crystal  space group  method  ΔH_f [eV per atom]
tetragonal Ba4Zr3TiO12  P4/mmm, no. 123  HSE06 hybrid DFT  -3.36
monoclinic KTaS3  Cc, no. 9  r2SCAN+rVV10  -1.30
tetragonal Au3In  I4/mmm, no. 139  r2SCAN meta-GGA  -0.13
orthorhombic LiMn3O4  Cmmm, no. 65  r2SCAN meta-GGA  -2.02